Calculated properties

With rMS-RPBEl, we obtain for LiCo2Si (Fm-3m) a mean atomic volume of 10.0 Å^3/atom.
With r2SCAN, we obtain for K2ZrTiO6 (Cm) (1 + 1 superlattice) an E_f of -2.62 eV/atom.
With SevenNet-l3i5 (machine-learned potential), we obtain for CoIr2PdSi2Ge2 (P1) (2 + 2 superlattice) a Hill-averaged shear modulus GH of 45.77 GPa, an E_Hill of 125.8 GPa, a Poisson's ratio (Voigt–Reuss–Hill average) of 0.374, a longitudinal wave speed cL in a polycrystal of 4.645 km/s, a transverse sound velocity vt of the polycrystalline aggregate of 2.082 km/s and a Debye temperature derived from elastic moduli of 285.0 K.
Calculations on Ca2Co2SnSi (P4mm) (1 + 1 superlattice) with HSEsol yield a calculated energy band gap of 0.00 eV.
With PBEsol, we obtain for In2BrCl (P4/mmm) (1 + 1 superlattice) a hole conductivity effective mass (directional harmonic mean) of 0.222 m0, a Hill-averaged shear modulus GH of 5.76 GPa, an E_Hill of 15.90 GPa and a Poisson's ratio (Voigt–Reuss–Hill average) of 0.379.
With BEEF-vdW, we obtain for Ba2Ga6SiGe (Amm2) (1 + 1 superlattice) (remark: doubtful: it includes the strain energy of another functional's geometry) an E_f of -0.38 eV/atom.
Calculations on Ti6AgAu (Pm-3) (1 + 1 superlattice) with PBEsol yield an electronic DOS in a window of about ±0.4 eV centered on the Fermi energy of 1.162 states/eV per atom.
With r2SCAN, we obtain for Hf4Ir3Rh3 (Cmmm) (1 + 1 superlattice) an electronic DOS in a window of about ±0.4 eV centered on the Fermi energy of 0.662 states/eV per atom.